DFT results

DFT (r2SCAN) run on intermetallic CoGa2 (Cmcm, no. 63) finished: Bader partial charge averaged over Co sites = -0.43 e, Bader partial charge averaged over Ga sites = 0.22 e
DFT (r2SCAN) run on Sc2As (scandium arsenide) (Pnma, no. 62) finished: Bader partial charge averaged over Sc sites = 1.13 e, Bader partial charge averaged over As sites = -2.26 e
DFT (r2SCAN) run on intermetallic Ti2CrNi9 (P4/mmm, no. 123) finished: Bader partial charge averaged over Ti sites = 1.45 e, Bader partial charge averaged over Cr sites = 0.85 e, Bader partial charge averaged over Ni sites = -0.42 e
r2SCAN+rVV10 run on NaTeBr4 (Cccm) finished: Bader partial charge averaged over Na sites = 0.87 e, Bader partial charge averaged over Te sites = 1.02 e, Bader partial charge averaged over Br sites = -0.47 e
DFT (r2SCAN) run on intermetallic Ba3Ag2Zn9 (Immm, no. 71) finished: Bader partial charge averaged over Ba sites = 1.19 e, Bader partial charge averaged over Ag sites = -0.60 e, Bader partial charge averaged over Zn sites = -0.26 e
r2SCAN+rVV10 run on Pr4Bi3 (I-43d) finished: Bader partial charge averaged over Pr sites = 1.27 e, Bader partial charge averaged over Bi sites = -1.69 e
DFT (r2SCAN) run on Sc4FeGe8 (scandium iron germanide) (Pmm2, no. 25) finished: Bader partial charge averaged over Sc sites = 1.52 e, Bader partial charge averaged over Fe sites = -0.27 e, Bader partial charge averaged over Ge sites = -0.73 e
DFT (r2SCAN) run on TiSnGeO6 (P-31c) finished: Bader partial charge averaged over Ti sites = 2.37 e, Bader partial charge averaged over Sn sites = 2.64 e, Bader partial charge averaged over Ge sites = 2.57 e, Bader partial charge averaged over O sites = -1.26 e